First-principles data

Compound & Symmetry & Case & lab value & Method & Remark & Result \\
\hline
LaYO3 & R-3, #148 & - & - & HSE06+BSE & doubtful & binding energy of the lowest direct exciton 0.668 eV; energy of the lowest bright exciton 5.257 eV; refractive index at 589 nm with excitons 2.083 \\
Ba2GdSbO6 & Fm-3m, #225 & - & - & HSE06+BSE & doubtful & binding energy of the lowest direct exciton 0.714 eV; refractive index at 589 nm with excitons 2.042 \\
K3NbO4 & I-42m, #121 & - & - & HSE06+BSE & - & binding energy of the lowest direct exciton 1.264 eV; energy of the lowest bright exciton 4.098 eV; refractive index at 589 nm with excitons 1.677 \\
C4H6Cl10Ge4 & P-1, #2 & - & - & G0W0+BSE & - & binding energy of the lowest direct exciton 1.566 eV; energy of the lowest bright exciton 5.036 eV; refractive index at 589 nm with excitons 1.730 \\
YLu2TaO7 & Cmcm, #63 & - & - & HSE06+BSE & doubtful & binding energy of the lowest direct exciton 0.658 eV; refractive index at 589 nm with excitons 2.083 \\
In2F3 & C2/m, #12 & - & - & HSE06+BSE & - & binding energy of the lowest direct exciton 0.513 eV; energy of the lowest bright exciton 2.358 eV \\
LuAgMo2O8 & P-3m1 & - & - & HSE06+BSE & doubtful & binding energy of the lowest direct exciton 1.796 eV; energy of the lowest bright exciton 3.853 eV; refractive index at 589 nm with excitons 1.999 \\
ScAl6BN8 & P3m1, #156 & - & - & HSE06+BSE & - & binding energy of the lowest direct exciton 0.514 eV; energy of the lowest bright exciton 3.665 eV; refractive index at 589 nm with excitons 2.354 \\
C4H8N2S2 & C2/c, #15 & under an applied pressure of 6 GPa & - & HSE06+BSE & - & binding energy of the lowest direct exciton 1.047 eV; energy of the lowest bright exciton 4.275 eV; refractive index at 589 nm with excitons 2.120 \\
Lu2Si2O7 & C2/m, #12 & under an applied pressure of 4.5 GPa & Lu2Si2O7 (C2/m): refractive index 1.74 (Ce-doped) & HSE06+BSE & doubtful & binding energy of the lowest direct exciton 1.137 eV; energy of the lowest bright exciton 5.473 eV; refractive index at 589 nm with excitons 1.847 \\
BaBF5 & Pmn2_1, #31 & - & - & HSE06+BSE & - & binding energy of the lowest direct exciton 2.040 eV; energy of the lowest bright exciton 8.123 eV; onset of strong absorption (10 per μm) 7.916 eV; reflectance at 589 nm 4.314 %; refractive index at 589 nm 1.524; refractive index at 193 nm 1.686 \\
BiOF & R-3m & +1.5% shear strain between [1-100] and [0001] & unstrained BiOF (zavaritskite, P4/nmm): refractive index 2.213 (at 589 nm) & HSE06+BSE & - & binding energy of the lowest direct exciton 0.421 eV; refractive index at 589 nm with excitons 2.341 \\